| crystal | system | method | remark | result |
|---|---|---|---|---|
| La at the Σ7 (321)[-111] symmetric tilt grain boundary in bcc Mo | one solute atom per 0.93 nm² | RPBE | only its sign in r2SCAN was checked against measurements | Δ(2γ_int) per solute atom in the Rice-Wang model, solute in the as-cleaved position (negative = embrittling) -1.77 eV |
| Mg substituting for Si at the (113) twin boundary in C54 TiSi2 | one solute atom per 0.72 nm², with a the shortest axis and c the longest | RPBE | not checked against measurements; the fracture surfaces are metastable | Δ(2γ_int) per solute atom in the Rice-Wang model, solute in the as-cleaved position (negative = embrittling) -0.24 eV |
| substitutional Ag on the Al site at the Σ3 (111)[1-10] symmetric tilt grain boundary of CsCl-type NiAl | one solute atom per 0.57 nm² | RPBE | not checked against measurements; the fracture surfaces are metastable | ΔW_sep per solute atom (Rice-Wang), solute at the most stable site of either fracture surface, negative for embrittlement -0.72 eV |
| silicon substituted for ruthenium at the coincidence-site-lattice (CSL) interface of RuAl(110) and Ti(0001) | one solute atom per 1.26 nm², matched at 10:18 surface cells, rotated by 5.3°, Ti strained by -2.2% and -4.2% | PBEsol | the same calculation in r2SCAN missed its lab check; an idealized interface, with no sites tried inside the Ti; the conductor would break within itself first | Rice-Wang change in work of separation per solute atom, solute on the RuAl fracture surface (negative if embrittling) -1.41 eV |
| Ti substituting for Al at the coincidence interface of Al-terminated θ-CuAl2(001) with Ti(0001) | one solute atom per 1.08 nm², matched at 3:15 surface cells, rotated by 15°, Ti strained by 0.1% and -3.6% | RPBE | the same calculation in r2SCAN missed its lab check; an idealized interface, with no sites tried inside the Ti; the partner has distorted; the interface was relaxed in a higher electronic state; the conductor would break within itself first; the fracture surfaces are metastable | Rice-Wang change in work of separation per solute atom, solute on the CuAl2 fracture surface (negative if embrittling) 0.26 eV |
| Al at the coincidence interface of Rh(111) with TiN(001) | one solute atom per 1.00 nm², matched at 16:11 surface cells, rotated by 4.3°, TiN strained by 2.4% and -0.8% | PBEsol | the same calculation in r2SCAN missed its lab check; an idealized interface, with no sites tried inside the TiN | Rice-Wang strengthening energy per solute atom (positive = strengthening, negative = embrittling), solute remaining on the Rh surface -0.20 eV |
| P-doped Ir(111)/bilayer graphene coincidence interface | one solute atom per 0.83 nm², matched at 13:16 surface cells, rotated by 13.9°, graphene strained by -0.5% and -0.5% | rev-vdW-DF2 | the same calculation in r2SCAN missed its lab check; an idealized interface, with no sites tried inside the graphene | Rice-Wang strengthening energy per solute atom (positive = strengthening, negative = embrittling), solute remaining on the Ir surface -1.11 eV |
| indium at the coincidence interface joining Ru(0001) to β-Si3N4(0001) | one solute atom per 1.58 nm², matched at 25:3 surface cells, rotated by 30°, Si3N4 strained by 2.6% and 2.6% | PBEsol | the same calculation in r2SCAN missed its lab check; an idealized interface, with no sites tried inside the Si3N4; the fracture surfaces are metastable; includes a transfer of charge that parted faces wouldn't have | Rice-Wang change in work of separation per solute atom, solute on the Si3N4 fracture surface (negative if embrittling) 0.28 eV |